Simulation summary

[RPBE on rescaled rev-vdW-DF2 geometries] Cu in place of one Ni atom in the top plane of the ferromagnetic Ni(100) surface (remark: the same calculation in rev-vdW-DF2 missed its lab check on pure metals): substitution energy (Cu taken from solid Cu, Ni returned to ferromagnetic solid Ni) = -0.17 eV, segregation energy (from the like site 5.2 Å deep, negative if this site is favored) = -0.32 eV
[r²SCAN+rVV10] ZnCl2 adsorbed on bare amorphous InGaZnO4, coverage 0.86 per nm², intact (remark: not checked against measurements; one small patch, and a learned potential made the glass): adsorption energy (negative if bound) = -2.99 eV
[RPBE + dilute-defect thermodynamics] HfAl [Cmcm, No. 63], Hf_Al defect (remark: not checked against measurements): effective (Arrhenius) formation energy at 300 °C (stoichiometric crystal) = 1.19 eV, effective (Arrhenius) formation energy at 300 °C (0.2 at.% excess Al) = 2.38 eV, effective (Arrhenius) formation energy at 300 °C (0.2 at.% excess Hf) = 0.00 eV
[rev-vdW-DF2] an adatom of Au on the Se face on free-standing monolayer MoSSe (Janus 2H) (remark: not checked against measurements): formation energy when neutral (from fcc Au) = 2.46 eV